1. CaCu5 (space group P6/mmm): DFT-r2SCAN DOS near E_F (about ±0.2 eV) 0.401 states/eV per atom
2. AlNiRuNb (space group P4mm): AM05 DOS near E_F (about ±0.2 eV) 0.860 states/eV per atom, Fermi-surface average of v_F 3.450 10⁵ m/s
3. CsCl-type RuHf: DFT-r2SCAN DOS near E_F (about ±0.2 eV) 0.180 states/eV per atom, Fermi-surface average of v_F 7.879 10⁵ m/s
4. AlB2-type titanium diboride (space group P6/mmm), under uniaxial strain of -1.2% in the [11̄00] direction: DFT-PBE DOS near E_F (about ±0.2 eV) 0.124 states/eV per atom
5. TiAl₃ (titanium trialuminide) (space group P4/mmm): DFT-PBE DOS near E_F (about ±0.2 eV) 0.763 states/eV per atom
6. Ga₃Rh (space group Pm3̄m): WC DOS near E_F (about ±0.2 eV) 0.559 states/eV per atom
7. NbSiAs (space group P4/nmm): DFT-PBEsol DOS near E_F (about ±0.2 eV) 0.197 states/eV per atom, polarization-averaged intraband plasma energy 2.056 eV, basal-plane Drude plasma energy ħω_p 2.126 eV, ħω_p,c 1.907 eV, direction-averaged resistivity scaling figure of merit (ρ_0λ) 49.18 10⁻¹⁶ Ω m², in-plane ρ_0 × λ (⊥ c) 44.58 10⁻¹⁶ Ω m²
8. L12 Pb₃Na: DFT (LDA) DOS near E_F (about ±0.2 eV) 0.508 states/eV per atom